Compound & Symmetry & Method & Remark & Incompressibility [GPa] \\
\hline
Ir$_3$Mn$_3$Mo$_3$SiGe$_2$ & Imm2 & GGA-PBEsol & doubtful & 254 \\
ScGaAl2N4 & P-42m & WC & - & 184 \\
In$_4$AlP$_4$Sb & P1 & PET-MAD-S 1.6 (machine-learned potential) & - & 62 \\
Cd$_2$Pb$_2$SSe$_3$ & Pm & rev-vdW-DF2 & - & 55 \\
ordered MgSe$_{0.5}$Te$_{0.5}$ & R$\bar{3}$m & WC & - & 53 \\
Al2Ga2SnAs2Se & C2 & PET-MAD-S 1.6 (machine-learned potential) & - & 56 \\
AuYSSe & Cmm2 & GGA-PBEsol & - & 68 \\
Ru3Pd3Ge2Si & P-6 & PET-OMAD-S (machine-learned potential) & - & 200 \\
Sn4MgS5 & R-3m & GGA-PBEsol & - & 63 \\
SnZr$_2$ & I4/mcm & MACE-MPA-0 (machine-learned potential) & - & 101 \\
NiYSb & P6$_3$/mmc & GGA-PBEsol & - & 99 \\
NiMo$_3$ & Cmmm & MACE-MPA-0 (machine-learned potential) & - & 274 \\